r2SCAN run on SrPdIn2 [Cmcm], dilute Cu solute (remark: it replaces Pd; with a chemical potential of -0.93 eV for the replaced atom) finished: solution energy relative to the elemental solute = 0.33 eV
r2SCAN run on L21 Cu₂MnAl, isolated Si solute atom (remark: it replaces Al; with a chemical potential of -0.54 eV for the replaced atom) finished: solution energy relative to the elemental solute = 0.03 eV
r2SCAN run on LaB₂C₂ [P4/mbm], dilute oxygen dopant on a carbon site (remark: with a chemical potential of -0.46 eV for the replaced atom) finished: solution energy relative to the elemental solute = -2.00 eV
r2SCAN run on Hf₅Ge₃ [P6₃/mcm], isolated As solute atom (remark: it replaces Ge; with a chemical potential of -1.13 eV for the replaced atom) finished: solution energy relative to the elemental solute = -1.53 eV
r2SCAN run on Hf₂Ga₃ [Fdd2], isolated Al solute atom (remark: it replaces Ga; with a chemical potential of -0.39 eV for the replaced atom) finished: solution energy relative to the elemental solute = -0.40 eV
r2SCAN run on Ca₄Ni₃C₅ [C2/m], isolated Nb solute atom (remark: it replaces Ni; with a chemical potential of -0.28 eV for the replaced atom) finished: solution energy relative to the elemental solute = 1.20 eV
r2SCAN run on Hf₂InC MAX phase, dilute oxygen dopant on a carbon site (remark: with a chemical potential of -2.62 eV for the replaced atom) finished: solution energy relative to the elemental solute = -5.13 eV
r2SCAN run on Sr₂Cr₃As₂O₂ [I4/mmm], isolated Pd solute atom (remark: it replaces Cr; with a chemical potential of -0.24 eV for the replaced atom) finished: solution energy relative to the elemental solute = -0.48 eV